Simulation summary

Zr2Si (I4/mcm, No. 140), Si_Zr-V_Zr pair by DFT (PBEsol) (remark: the same calculation in r2SCAN missed its lab check on diffusion in compounds; its lowest form is Si vacancy plus 2 × Si on Zr's site; a lower path may exist) -> activation energy for migration within the ab plane 2.14 eV, activation energy for diffusion in the basal plane (formation + migration), stoichiometric crystal at 300 °C 7.80 eV, migration energy in the basal plane, referenced to the lowest-energy metastable state on the migration path 1.93 eV, migration energy along the c axis 1.60 eV, Q∥c (formation plus migration), stoichiometric crystal at 300 °C 7.25 eV, diffusion barrier along [001] with the lowest metastable state along the pathway as the energy zero 1.39 eV